Calculated properties

a free-standing (100) film of 2 cation layers cut from body-centred tetragonal (P42/mnm) ZnO (hkl relative to a 5.5 Å × 5.5 Å × 3.3 Å cell, unpassivated) was studied in r²SCAN+rVV10 (remark: not checked against measurements; the k-mesh can miss a band edge), where its ionisation energy (mean of both faces) equals 5.49 eV, its electron affinity (mean of both faces) equals 3.70 eV and its calculated band gap (counting any surface states) equals 1.79 eV.

A surface Si atom (bonded to 3 O, and to O of the adsorbate; 1.2 Å below the adsorbate-free surface's top heavy atom) beside reacted Hf(OMe)4 (split into C3H9HfO3 (on O and Si) and CH3O (on Si)) on surface of dried amorphous SiO<sub>2</sub>, with exposed Si atoms under strain and 1.4 free OH per square nanometre (coverage = 0.69/nm2) was studied in r²SCAN ΔSCF on r²SCAN+rVV10 geometries (remark: its lab check passed, but had no case like this; one small patch, and a learned potential made the glass; the surface is metastable, as it has a lower form; other products may be lower), where its core-level Si 2p3/2 binding energy (from the vacuum level of the adsorbate-free surface, calibrated to one measured line) equals 107.84 eV, its core-level Si 2p3/2 binding-energy shift (relative to the substrate's own line) equals -0.97 eV, its initial-state part of the Si 2p3/2 shift (relative to the substrate's own line) equals -0.97 eV and its final-state (screening) part of the Si 2p3/2 shift (relative to the substrate's own line) equals 0.00 eV.

antipolar orthorhombic (Pbca) Hf<sub>0.5</sub>Zr<sub>0.5</sub>O<sub>2</sub> doped with 6.25 cat.% Y, charge-compensated by oxygen vacancies on 1.56% of the O sites (epitaxial constraint: polar phase (111), biaxial strain +1%, orientation of lowest energy for this phase, 1 SQS, Hf<sub>15</sub>Zr<sub>15</sub>Y<sub>2</sub>O<sub>63</sub>) was studied in r2SCAN (remark: not checked against measurements), where its calculated band gap (counting any defect levels) equals 4.08 eV.

An O atom (bonded to C; O-C 1.20 Å) of intact adsorbed CoCp(CO)2 on Ir(111), with a quarter layer of O in fcc hollows (2×2) (coverage 0.98 per nm²) was studied in PBEsol ΔSCF on r²SCAN+rVV10 geometries (remark: its lab check passed, but had no case like this; partly dissociated, with a bond stretched by over 18%; at best metastable, as a reacted form is lower; a bond of the surface opens), where its core-level O 1s binding energy (from the Fermi level, calibrated to one measured line) equals 530.07 eV.